{"compound": "CuFeBr₂I₂", "space_group": "P1", "method": "PBEsol", "hole mass (harmonic mean over directions) [m_e]": 1.194, "largest spin moment on one atom [μB]": 3.468}
{"compound": "BaSrGeAs₂", "space_group": "P2₁", "system": "ε_biax = +0.75% in the (001) plane", "method": "PBEsol", "hole mass (harmonic mean over directions) [m_e]": 0.676, "energy relative to the unstrained cell [meV/atom]": 0.781, "mean in-plane stress, positive in tension [GPa]": 0.616}